Calculated properties

Crystal & Symmetry & System & Theory & Remark & Result \\
\hline
SnGe$_{4}$SiN$_{8}$ & C2/m & +2.4% biaxial strain in the (010) plane & PET-OMAD-S (machine-learned potential) & - & energy difference ΔE with respect to the unstrained lattice 18.75 meV per atom; mean biaxial stress (tension positive) 11.47 GPa \\
MgZnO$_{2}$ & Pm & +2% biaxial strain in the (010) plane & rigid-ion Morse (force field) & - & energy difference ΔE with respect to the unstrained lattice 4.362 meV per atom; mean biaxial stress (tension positive) 3.094 GPa \\
HfPtSi & Pnma & +2.4% biaxial strain in the (001) plane & PET-MAD-S 1.6 (machine-learned potential) & - & energy difference ΔE with respect to the unstrained lattice 16.39 meV per atom; mean biaxial stress (tension positive) 6.645 GPa \\
SnGe3Si8 & P3m1 & -1.2% biaxial strain in the (0001) plane & PBEsol & - & energy difference ΔE with respect to the unstrained lattice 3.799 meV per atom; mean biaxial stress (tension positive) -2.361 GPa \\
MgZn4O5 & I-4m2 & -2.25% uniaxial strain along [001], other dimensions held & r2SCAN & - & energy difference ΔE with respect to the unstrained lattice 3.251 meV per atom; σ (uniaxial, tension positive) -3.797 GPa \\
AlPO$_{4}$ & P2$_{1}$ & -3% biaxial strain in the (010) plane & PBE & - & energy difference ΔE with respect to the unstrained lattice 5.361 meV per atom; mean biaxial stress (tension positive) -1.697 GPa \\
HfGeSi2O8 & I-4m2 & -0.8% biaxial strain in the (001) plane & MACE-MPA-0+D3(BJ) (machine-learned potential) & - & energy difference ΔE with respect to the unstrained lattice 1.693 meV per atom; mean biaxial stress (tension positive) -3.426 GPa \\
tetragonal ZrOS & - & +2% biaxial strain in the (001) plane & LDA & - & energy difference ΔE with respect to the unstrained lattice 11.30 meV per atom; mean biaxial stress (tension positive) 6.622 GPa \\
zinc-blende CuCl & - & +0.75% biaxial strain in the (110) plane & PBEsol & - & energy difference ΔE with respect to the unstrained lattice 0.277 meV per atom; mean biaxial stress (tension positive) 0.311 GPa \\
Li$_{2}$O & Fm-3m & -1% biaxial strain in the (111) plane & r2SCAN & - & energy difference ΔE with respect to the unstrained lattice 1.113 meV per atom; mean biaxial stress (tension positive) -1.978 GPa \\
ScGaAlN3 & I4mm & +3% uniaxial strain along [110] & MACE-MPA-0 (machine-learned potential) & - & energy difference ΔE with respect to the unstrained lattice 5.337 meV per atom; σ (uniaxial, tension positive) 5.518 GPa \\
NbMoN$_{2}$ & P-6m2 & -2% biaxial strain in the (0001) plane & SevenNet-0 (machine-learned potential) & - & energy difference ΔE with respect to the unstrained lattice 13.84 meV per atom; mean biaxial stress (tension positive) -10.73 GPa \\
Mg$_{2}$InVO$_{6}$ & Cc & +2% biaxial strain in the (001) plane & r2SCAN & - & energy difference ΔE with respect to the unstrained lattice 4.468 meV per atom; mean biaxial stress (tension positive) 3.095 GPa \\
Ba$_{2}$CaTi$_{3}$O$_{9}$ & Amm2 & +0.75% biaxial strain in the (001) plane & rigid-ion Morse (force field) & doubtful & energy difference ΔE with respect to the unstrained lattice 1.475 meV per atom; mean biaxial stress (tension positive) 2.507 GPa \\
In$_{2}$GaAs$_{3}$ & P6$_{3}$mc & +1% biaxial strain in the (0001) plane & PET-MAD-S 1.6 (machine-learned potential) & - & energy difference ΔE with respect to the unstrained lattice 2.131 meV per atom; mean biaxial stress (tension positive) 1.237 GPa \\
alpha-Al$_{2}$S$_{3}$ & - & -1% biaxial strain in the (0001) plane & PBE & - & energy difference ΔE with respect to the unstrained lattice 0.817 meV per atom; mean biaxial stress (tension positive) -0.614 GPa \\
monoclinic InGaO3 & C2/m & +1.5% biaxial strain in the (001) plane & PET-OMat-S+D3(BJ) (machine-learned potential) & - & energy difference ΔE with respect to the unstrained lattice 4.664 meV per atom; mean biaxial stress (tension positive) 3.874 GPa \\
CePtIn & P-62m & +0.5% biaxial strain in the (0001) plane & PET-OMat-S (machine-learned potential) & - & energy difference ΔE with respect to the unstrained lattice 0.317 meV per atom; mean biaxial stress (tension positive) 0.450 GPa \\
Sr2NbTiO6 & P4/mmm & +1.5% biaxial strain in the (110) plane & PBEsol & - & energy difference ΔE with respect to the unstrained lattice 5.475 meV per atom; mean biaxial stress (tension positive) 4.814 GPa \\
BN & P-6m2 & -2.4% biaxial strain in the (0001) plane & LDA & - & energy difference ΔE with respect to the unstrained lattice 38.18 meV per atom; mean biaxial stress (tension positive) -30.87 GPa \\
SnSeS & P1 & -0.5% biaxial strain in the (001) plane & PET-OMat-S+D3(BJ) (machine-learned potential) & - & energy difference ΔE with respect to the unstrained lattice 0.526 meV per atom; mean biaxial stress (tension positive) -0.708 GPa \\
ScPb$_{2}$TaO$_{6}$ & Amm2 & -1% uniaxial strain along [001] & PBEsol & - & energy difference ΔE with respect to the unstrained lattice 0.604 meV per atom; σ (uniaxial, tension positive) -1.468 GPa \\
Sn$_{3}$SiO$_{8}$ & R-3 & +1.5% biaxial strain in the (10-10) plane & PBE & - & energy difference ΔE with respect to the unstrained lattice 5.304 meV per atom; mean biaxial stress (tension positive) 5.558 GPa \\
CdHgTe$_{2}$ & R3m & +3% uniaxial strain along [0001] & Stillinger-Weber (force field) & - & energy difference ΔE with respect to the unstrained lattice 4.978 meV per atom; σ (uniaxial, tension positive) 1.592 GPa \\
Ge$_{3}$HfO$_{8}$ & Immm & +1.5% uniaxial strain along [010] & PET-MAD-S 1.6 (machine-learned potential) & - & energy difference ΔE with respect to the unstrained lattice 2.598 meV per atom; σ (uniaxial, tension positive) 5.305 GPa \\
1T-TiS$_{2}$ & P-3m1 & +2% biaxial strain in the (0001) plane & GFN1-xTB (tight binding) & doubtful: it relaxed to a cell whose proportions differ from the given one's by over 8% & energy difference ΔE with respect to the unstrained lattice 5.370 meV per atom; mean biaxial stress (tension positive) 2.412 GPa \\
LiIO$_{3}$ & P6$_{3}$ & -1% biaxial strain in the (0001) plane & PBE & - & energy difference ΔE with respect to the unstrained lattice 1.114 meV per atom; mean biaxial stress (tension positive) -1.049 GPa \\
Hf$_{3}$S$_{4}$Se$_{2}$ & Cm & -1% biaxial strain in the (010) plane & SevenNet-0+D3(BJ) (machine-learned potential) & - & energy difference ΔE with respect to the unstrained lattice 1.320 meV per atom; mean biaxial stress (tension positive) -0.988 GPa \\
Ag$_{2}$NiSn & Pmn2$_{1}$ & -0.8% biaxial strain in the (010) plane & PET-OMat-S (machine-learned potential) & - & energy difference ΔE with respect to the unstrained lattice 0.468 meV per atom; mean biaxial stress (tension positive) -0.518 GPa \\
In$_{4}$TeSe$_{2}$S & Fmm2 & -3% biaxial strain in the (001) plane, other dimensions held & PBEsol & - & energy difference ΔE with respect to the unstrained lattice 12.94 meV per atom; mean biaxial stress (tension positive) -2.767 GPa \\
Hf$_{5}$ZrN$_{6}$ & P-62m & +2.25% uniaxial strain along [0001], other dimensions held & CHGNet 0.3.0 (machine-learned potential) & - & energy difference ΔE with respect to the unstrained lattice 6.582 meV per atom; σ (uniaxial, tension positive) 7.809 GPa \\
PbSnO$_{2}$ & P4/nmm & +1.6% biaxial strain in the (001) plane, other dimensions held & PET-OMAD-S+D3(BJ) (machine-learned potential) & - & energy difference ΔE with respect to the unstrained lattice 4.795 meV per atom; mean biaxial stress (tension positive) 2.642 GPa \\